The fluorine-titanium pair (F<sub>O</sub>–Ti<sub>Hf</sub>) in orthorhombic Hf1 O2 (Pca2<sub>1</sub>, #29) (charge -1, spin 1, on the O site with 3 Hf at a mean 2.10 Å, about C1 symmetry, nucleus: Ti with 6 O at 2.16 to 2.39 Å and 1 F at 2.20 Å, part of the defect and with the most spin) was studied in PBEsol on HSE06 geometries (remark: transition-metal guests' couplings missed their lab check; the electron may be partly the host's own; the orbital term is left out, and may be large), where its ⁴⁷Ti anisotropic hyperfine coupling b (A∥ = a + 2b) equals -2.40 MHz.